1. zinc manganite in Imma, under biaxial strain of +1% in the (001) plane: MS2 magnetic moment 0.29 μB/atom
2. PtSSe, nanosheet: PBEsol ionization potential 5.87 eV
3. TiNbN2 in P-6m2: PET-OMAD-S (machine-learned potential) polycrystalline shear modulus in the Voigt-Reuss-Hill approximation 145.9 GPa, E_Hill 371.3 GPa, elastic stiffness constant C11 491.9 GPa, elastic stiffness constant C12 168.6 GPa, elastic stiffness constant C13 154.7 GPa, elastic stiffness constant C33 504.6 GPa
4. CuCo in P-3m1: MACE-MPA-0 (machine-learned potential) E_f 0.06 eV/atom
5. Ge3C in P3m1, -1.6% biaxial strain in the (0001) plane: PBE density of electronic states g(E) within roughly 0.2 eV on either side of the Fermi level 0.221 states/eV per atom, strain energy per atom 5.289 meV per atom, half-trace of the in-plane stress tensor (compression negative) -2.815 GPa
6. TaFeCa2O6 in P4/mmm: PBE crystal density 5.621 g/cm³, mean NN distance 2.081 Å, a-axis length 3.919 Å, unit cell dimension c 7.942 Å, ⟨dNN⟩ (Ca site, 12-fold coordination) 2.799 Å
7. Li4SrSe2Br2 in P4/mmm, on the lattice of Li4SrSe2I2: PBEsol calculated energy band gap 2.44 eV
8. SnTiBa2O6 in P4/mmm: PBE volume 13.9 A^3/atom
9. LiNa2SbO4 in P-6m2, under biaxial strain of -1% in the (0001) plane: MACE-MPA-0 (machine-learned potential) (remark: without LO-TO splitting) top zone-centre optical mode 797 cm⁻¹
10. Mo2Te3S, nanosheet: LDA (remark: doubtful) electron affinity 3.79 eV
11. Sn2TiZrBa4O12 in I4/mmm, under biaxial strain of +1% in the (100) plane: PBEsol electron effective mass 0.30 m₀
12. orthorhombic MgSiN2 in Pna21: PBEsol+D3 mh* (harmonic average over directions) 1.401 m₀